DFT-r2SCAN run on AgMgF₅ (space group C2/c, monoclinic) finished: formation energy per atom = -2.29 eV per atom